DFT (r2SCAN) predicts that tetragonal YSbTe₄ in No. 99 has an ωp,a of 6.22 eV, a plasma frequency ωp along b of 6.22 eV, a plasma energy along the c direction of 0.14 eV and a r2SCAN plasma frequency anisotropy ωp,max − ωp,min of 6.08 eV.